First-principles data

| Formula | Space group | experiment | Theory | Remark | Energy of formation [eV per atom] |
|---|---|---|---|---|---|
| CoLi₇ intermetallic | I4/mmm, No. 139 | - | optB86b-vdW | doubtful: it includes the strain energy of another functional's geometry | 0.2 |
| Ag₅Ba₂AsSe₅S | Cm, No. 8 | - | DFT-r2SCAN | - | -0.7 |
| Zn₃Be₂Se₃Te₂ | R3m, No. 160 | - | MACE-MPA-0+D3(BJ) (machine-learned potential) | - | -0.5 |
| Al₂GaB₆ (aluminum gallium boride) | R3̄m, No. 166 | - | RPA@PBEsol | doubtful: it includes the strain energy of another functional's geometry | 0.1 |
| ordered K₀.₅Na₀.₅SnBi | P4mm, No. 99 | - | r2SCAN+SOC | - | -0.1 |
| Cu3SbTe3S | R3m | - | SevenNet-0 (machine-learned potential) | - | -0.1 |
| PbHgCuAgSe₄ | I4̄, No. 82 | - | optB86b-vdW | doubtful: it includes the strain energy of another functional's geometry | -0.1 |
| TiNi₂Al intermetallic | P6₃/mmc, No. 194 | - | WC | - | -0.6 |
| MoZrGe₂Sb₂ | P4mm, No. 99 | - | DFT-HSE06 | - | -0.4 |
| TaCu intermetallic | Cmcm, No. 63 | - | BEEF-vdW | - | 0.1 |
| NaGaGe (sodium gallium germanide) | P6₃/mmc, No. 194 | - | DFT-PBEsol | - | -0.1 |
| RuIr intermetallic | P3m1, No. 156 | - | r2SCAN+rVV10 | - | 0.0 |
| CdTl4P4S | R3m | - | DFT (LDA) | - | 0.0 |
| PtLaAsO₆ | P312, No. 149 | - | DFT (LDA) | - | -2.0 |
| NiB (nickel boride) | Pnma, No. 62 | NiB (orthorhombic, Cmcm): formation enthalpy = -46.4 kJ/mol, or -0.24 eV/atom (298 K) | WC | doubtful: it includes the strain energy of another functional's geometry | -0.3 |
| MgCd5Zn4Sn2 | I4/mmm | - | DFT-PBEsol | - | 0.1 |
| BiTaO₄ (bismuth tantalum oxide) | I4₁/a, No. 88 | - | MACE-MPA-0+D3(BJ) (machine-learned potential) | - | -2.4 |
| TiNi₂ intermetallic | Fd3̄m, No. 227 | - | PET-OMat-S (machine-learned potential) | - | -0.4 |
| In₂Zn₂CoPdTi₂ | P4̄m2, No. 115 | - | PET-OMat-S (machine-learned potential) | - | -0.2 |
| ScPtZn intermetallic | P6̄2m, No. 189 | - | PET-MAD-S 1.6 (machine-learned potential) | - | -1.0 |
| Li4CuPBrCl | Imm2 | - | DFT-PBEsol | - | -1.0 |
| YScNi₄Ga₂ intermetallic | P6̄m2, No. 187 | - | AM05 | - | -0.6 |
| Ti₃TaSi₂Ge₂ | Pmmm, No. 47 | - | MACE-MPA-0 (machine-learned potential) | - | -0.4 |
| W₂Pt intermetallic | I4/mcm, No. 140 | - | revTPSS | doubtful: it includes the strain energy of another functional's geometry | 0.2 |